Q: What does GGA-PBEsol give for Pb on the Ge site in stannite CZGS (space group I-42m, #121) (substituted fraction x = 1/4)?
A: The substitution energy is 1.09 eV.

Q: What does r²SCAN give for a Zr atom occupying a Ta lattice site (Zr$_\text{Ta}$) in rhombohedral Ti$_3$TaC$_2$N$_2$ (space group R$\bar{3}$m) (1 of 4 replaced)?
A: The substitution energy is -0.10 eV.

Task: estimate the GGA-PBEsol result for triclinic Zr$_5$Ni$_2$ (space group P$\bar{1}$).
Answer: density of states within about 0.4 eV of the Fermi level 1.185 states/eV per atom

Q: What does GGA-PBEsol give for tetragonal Nb$_5$CrMn$_4$(110) surface (space group P4/mmm) (6.4 Å slab)?
A: The density of states within about 0.2 eV of the Fermi level is 1.024 states/eV per atom, the spin polarisation near the Fermi level is -37.51 % and the largest spin moment on one atom is 1.737 μB.

Task: estimate the HSE result for the (110) surface of Ir4Rh5 (space group I4/mmm) (11.4 Å film).
Answer: density of states within about 0.2 eV of the Fermi level 0.842 states/eV per atom

Q: What does r2SCAN+SOC give for hexagonal Y$_3$AuAl$_3$Si$_2$ (space group P$\bar{6}$2m)?
A: The density of states within about 0.2 eV of the Fermi level is 0.476 states/eV per atom.

Q: What does optB86b-vdW give for orthorhombic Sc$_3$BiTe$_2$(001) surface (space group Immm) (12.4 Å slab) (remark: doubtful: it includes the strain energy of another functional's geometry)?
A: The surface energy is 0.87 J/m2.

Q: What does r2SCAN+SOC give for tetragonal Sc$_5$Ru$_4$Au(110) surface (space group P4/mmm) (9.1 Å slab) (remark: doubtful: it includes the strain energy of another functional's geometry)?
A: The surface energy is 1.93 J/m2.

Task: estimate the r²SCAN result for orthorhombic Ti$_{12}$In$_3$Sn (space group Pmmm).
Answer: lattice constant a 5.231 Å, lattice constant b 5.234 Å and lattice constant c 10.47 Å

Q: What does r2SCAN+SOC give for an Y atom occupying an In lattice site (Y$_\text{In}$) in fluorite-type AuIn$_2$ (1 of 16 replaced)?
A: The density of states within about 0.4 eV of the Fermi level is 0.336 states/eV per atom.

Q: What does r2SCAN+rVV10 give for an Ir atom occupying a Rh lattice site (Ir$_\text{Rh}$) in cubic LiRhGa$_2$ (space group Fm$\bar{3}$m) (1 of 8 replaced)?
A: The substitution energy is 0.21 eV.

Task: estimate the SCAN result for a Ni atom occupying an Ir lattice site (Ni$_\text{Ir}$) in CsCl-type IrAl (1 of 16 replaced) (remark: doubtful: it includes the strain energy of another functional's geometry).
Answer: substitution energy 0.90 eV

Task: estimate the HSE result for a neutral Ca vacancy (5-fold site) in Ca5Ge3 (space group I4/mcm) (32-atom cell) (remark: doubtful: the average over energy may be far from the value at the Fermi level itself, and can even change the other way).
Answer: density of states within about 0.4 eV of the Fermi level 0.406 states/eV per atom

Q: What does GGA-PBEsol give for tetragonal Mn$_2$Fe$_3$Pt$_2$Ni$_3$(110) surface (space group P4mm) (7.3 Å slab) (remark: not the ground state)?
A: The magnetic moment is 1.89 μB/atom.

Task: estimate the r²SCAN result for a neutral Nb vacancy (next to 10 Nb and 4 Ti) in TiNb2Mo3 (space group Cmm2) (24-atom cell, from the pure elements).
Answer: formation energy 2.79 eV

Task: estimate the r2SCAN+rVV10 result for cubic Y$_2$Ni$_6$B(111) surface (space group Fm$\bar{3}$m) (4.5 Å slab).
Answer: work function 3.31 eV